HSE06 predicts that a Cr_B center in BN (space group F-43m, #216) (charge -1, spin 2, about Cs symmetry, nucleus: B with 4 N at 1.50 to 1.58 Å, 2.61 Å from the atom with the most spin) (remark: in a test radical the isotropic part was over 25% off the all-electron value) has a smallest-magnitude principal value of the ¹¹B hyperfine tensor of 2.85 MHz, an intermediate-magnitude principal value of A(¹¹B) of 3.13 MHz, a ¹¹B principal hyperfine component Azz (largest in magnitude) of 6.44 MHz and a core-polarization correction to the ¹¹B Fermi-contact hyperfine coupling of -0.15 MHz.